When a missing Si atom near the SiO2/4H-SiC(11-20) interface (in 4H-SiC, 6.8 Å from interface 1, site coordinated by 4 C) is calculated with HSE06 (remark: one site in one model; one charge is only metastable; this method missed its lab check), the ε_vert(-3 → -4) − E_VBM of 4H-SiC is 3.75 eV, the relaxation energy after the vertical transition from charge -3 to -4 is 0.42 eV, the ε_vert(-4 → -3) − E_VBM of 4H-SiC is 2.95 eV, the relaxation energy after the vertical transition from charge -4 to -3 is 0.38 eV and the total mass-weighted displacement, -3/-4 is 0.9 amu^½ Å.